Calculated properties

Q: What does LAK give for CSi3Sn in Cm, No. 8 (remark: doubtful: it includes the strain energy of another functional's geometry)?
A: The excess enthalpy over a mechanical mixture of Cm Sn2Si3 and Cm C2Si3 is -37.09 meV/atom.